First-principles data

Within PBEsol, tetragonal SrCaLa₂Cu [P4/mmm, no. 123] is found to have a K_0 of 29 GPa.
Within MACE-MPA-0 (machine-learned potential), rhombohedral Ca₂AuN [R3̄m, no. 166] is found to have a K_0 of 55 GPa.
tetragonal CaTaNO₂ [P4mm, no. 99] was studied in SevenNet-l3i5 (machine-learned potential), where its K_0 equals 102 GPa.
monoclinic ordered Sr₀.₅Ba₀.₅O₂ [C2/m, no. 12] was studied in PET-MAD-S 1.6 (machine-learned potential), where its K_0 equals 78 GPa.